First-principles data

orthorhombic CsYZnSe3 [Cmcm] by r²SCAN+rVV10 → net moment 0.00 μB per atom
hexagonal BaSrCo2O6 [P-6m2] by r²SCAN+U (remark: the magnetic order is undecided) → net moment 0.20 μB per atom
monoclinic Na2PbGe2O7 [C2/c] by DFT (r2SCAN) → net moment 0.00 μB per atom
tetragonal Mg3TiCu2 [P4/nmm] by DFT (r2SCAN) → net moment 0.00 μB per atom
D022 NbPd3 [I4/mmm] by DFT (r2SCAN) → net moment 0.00 μB per atom
cubic Ir3Al3Si4 [Im-3m] by DFT (PBE) → net moment 0.00 μB per atom
Li4Co3Cr2O10 [R-3m] by DFT (r2SCAN) → net moment 0.26 μB per atom
Ba4SnTeS4 [Pmn21] by DFT (r2SCAN) → net moment 0.00 μB per atom
hexagonal SrCaCu2P2 [P63/mmc] by hybrid DFT (HSE06) → net moment 0.00 μB per atom
trigonal SrZn2N2 [P-3m1] by HSEsol → net moment 0.00 μB per atom
RbLa3O4F2 [P-3m1] by r²SCAN+rVV10 → net moment 0.00 μB per atom
K2AgCd3As3 [P4/nmm] by DFT (r2SCAN) → net moment 0.00 μB per atom
Cs2LuAuBr6 [Fm-3m] by r²SCAN+rVV10 → net moment 0.00 μB per atom
trigonal Rb2Y2SnS6 [P-31m] by DFT (r2SCAN) → net moment 0.00 μB per atom
hexagonal Ni3Os5 [P-6m2] by DFT (r2SCAN) → net moment 0.00 μB per atom
triclinic Na5W14O44 [P-1] by DFT (r2SCAN) (remark: the magnetic order is undecided) → net moment 0.02 μB per atom